Calculated properties

pristine Mo(110), surface Mo atom (bonded to H and 10 Mo; level with the adsorbate-free surface's top heavy atom; one of 6 alike) beside reacted GeH4 (split into GeH (on Mo) and 3 × H (on Mo)), θ = 0.89 nm⁻² / PBEsol ΔSCF on r2SCAN+rVV10 geometries (remark: its lab check passed, but had no case like this; other products may be lower) / Mo 3d5/2 core-level binding energy (CLBE, Fermi-level reference, aligned to one measured peak) 227.71 eV / ΔE_B(Mo 3d5/2) relative to the substrate line -0.19 eV
(2×1)-reconstructed Si0.5Ge0.5(100) surface with each dimer atom terminated by one hydrogen atom, etch step (*Ge)2(*SiH)Ge(OH) + H2O(g) → (*Ge)(*SiH)Ge(OH)2 + *GeH (H2O breaking the Ge-Ge back bond), simulation box with 1.22 nm² in-plane area / r2SCAN+rVV10 (remark: one random arrangement of the alloy) / change in outward dipole moment per cell from the initial surface to the transition state 0.25 e Å / Hirshfeld charge on the reacting O atom at the transition state -0.20 e / Hirshfeld charge on the reacting H atom at the transition state 0.03 e / change in surface-normal dipole per cell with products adsorbed vs. the pre-reaction surface (outward positive) 0.13 e Å
β-N4Si3 in No. 176, Al_Si–C_Si center, q = 0, point group C1 / PBEsol at r2SCAN's lattice / mean C–N distance (defect C to 3 N neighbours) 1.387 Å
N dangling bond (back-bonded to two Si) near the SiO2/Si3N4 interface, in the amorphous Si3N4, 4.4 Å away from interface 1 / r2SCAN (remark: one site in one model; the glass itself may hold the carrier; the same calculation in HSE06 missed its lab check) / ε(0/-1) − E_VBM, a-Si3N4 0.73 eV
wurtzite GaN in P63mc, F on N's site, charge +2, atom: N with 4 Ga at 1.89 to 1.97 Å, 3.2 Å from the defect / PBEsol ΔSCF on r2SCAN geometries (remark: such values missed their lab check) / N 1s XPS chemical shift relative to the defect-free host 0.93 eV
the gas-phase dissociation TaCl4(NHMe) → TaCl3(NHMe) + Cl / ωB97M-V//ωB97X-D3(BJ) (remark: not checked against measurements) / bond dissociation energy (BDE) at 0 K 3.78 eV
BN in F-43m, Sb on B's site, in the growth that favours it most, with chemical potentials relative to the elements of 0 eV for Sb and -1.6 eV for B / r2SCAN with HSE06 band edges (remark: not converged with the cell's size; not checked against measurements) / ΔE_f(q = +1) with the Fermi energy at the VBM 10.37 eV / ΔE_f(q = 0) with the Fermi energy at the VBM 15.14 eV
Ir(111)/CuAl(010) heterointerface (fcc Ir, C2/m CuAl), bottom layer named first, 21:2 surface-cell coincidence, residual strain ≤ 1.6%, close-packed rows at 3° to those of the preceding crystal / RPBE (remark: the same calculation in r2SCAN missed its lab check; an idealized interface) / work of adhesion between lower Ir and upper CuAl 3.50 J m⁻²
ScI3 in R-3 / RPBE//rev-vdW-DF2 (remark: not checked against measurements) / ΔH_f (from solid Sc and I₂ gas) -1.26 eV/atom
Ge(100)-(2×1), with one H on each dimer atom, reaction Ge-H* + Ge2H6 → Ge-GeH3* + GeH4, 1.28 nm² cell, gas at 10 Pa / transition-state theory on r2SCAN+rVV10 (remark: this method missed its lab check on sticking probabilities; a lower path may exist; with estimated vibrations) / log10 of the first-order pre-exponential factor for reaction of the adsorbed species in s⁻¹ at 250 °C 12.3 / log10 of the rate constant from the adsorbed state in s⁻¹ at 250 °C -8.2
amorphous In-Ga-Zn oxide (In:Ga:Zn = 3:1:1), O atom (bonded to 2 In and 1 Ga; 3.03 Å from the defect) at an O vacancy (charge 0; the missing O was bonded to 2 In and 2 Zn; nearest metals In at 1.8 Å, Zn at 2.0 Å, Zn at 2.1 Å, In at 2.4 Å and Zn at 3.2 Å) / HSE06 on r2SCAN geometries (remark: such values missed their lab check; a learned potential made the glass; the sign means little, as η is near 1) / electric quadrupole coupling constant C_Q of the O-17 nucleus 1.92 MHz
gaseous ZrMeCl2, name: dichloro(methyl)zirconium / B2GP-PLYP-D3(BJ)//ωB97X-D3(BJ) (remark: not checked against measurements; a ground state's spin is unsure) / EA_adiab 1.07 eV / vertical electron detachment energy of the anion 1.12 eV
amorphous SiO2 with 4.1×10¹⁴ OH/cm², reaction O-SiH2(NEt2)* → O-SiH3* + EtN=CHMe (β-hydride elimination; following O-H* + SiH2(NEt2)2 → O-SiH2(NEt2)* + HNEt2; the grafted Si is bonded to one O of the surface), slab model with a 1.45 nm² lateral cell / ωB97M-V//r2SCAN+rVV10 with a CCSD(T) cluster correction (remark: not checked against measurements; one patch of a glass that a learned potential made) / E_rxn to fully separated products 2.19 eV / reaction energy with products still adsorbed 1.34 eV / energy cost of desorbing the gaseous product from the surface 0.85 eV
hydroxylated (-111) surface of monoclinic ZrO2, with 4.5 bridging OH groups per nm², reaction O-[C5H13O2Si]* + Ru(EtCp)2 → O-Ru(EtCp)* + [C5H13O2Si]EtCp* (Ru(EtCp)2 = bis(ethylcyclopentadienyl)ruthenium) at a full inhibitor layer of trimethoxy(propyl)silane (bound by Si(nPr)(OMe)3 + H* → SiC5H13O2* + CH4O; 2.3 per nm²), less one molecule per cell,, 1.33 nm² of surface per supercell / r2SCAN+rVV10 (remark: not checked against measurements) / transition-state energy referenced to the reactants at infinite separation 2.69 eV / E_a from the adsorbed state 3.89 eV / reaction energy to the adsorbed products, relative to the separated reactants 2.59 eV
reaction HI* → H* + I* on Al/Ni-terminated NiAl(110) precovered with 4.3 I per nm², slab area 0.94 × 10⁻¹⁴ cm² per cell / harmonic transition-state theory on rev-vdW-DF2 (remark: this method missed its lab check on clean surfaces' barriers; any barrier to entering the layer is left out) / log10 of the reactive sticking probability at 300 °C, assuming no blocking by the layer -0.2
a-InGaZnO4 (low density, 5.24 g/cc), O atom (neighbours Ga at 1.89 Å (which has 4 O), Ga at 2.00 Å (3 O), In at 2.16 Å (5 O); 2.86 Å from the defect) at an O vacancy (charge 0; the missing O was bonded to 1 Ga and 2 Zn; nearest metals Ga at 1.4 Å, Zn at 1.6 Å, Zn at 2.4 Å, Zn at 3.2 Å and In at 3.5 Å), broadening = 1 eV, energy calibrated to expt. ZnO peak / r2SCAN with half a core hole (remark: not checked against measurements; a learned potential made the glass) / O K-edge XANES peak height (absolute cross section, peak 1 of 3) 1.07 Mb / X-ray absorption cross-section σ at the 2nd of 3 O K-edge peaks 0.96 Mb / maximum cross-section of the 3rd of 3 peaks in the O K-edge absorption spectrum 0.91 Mb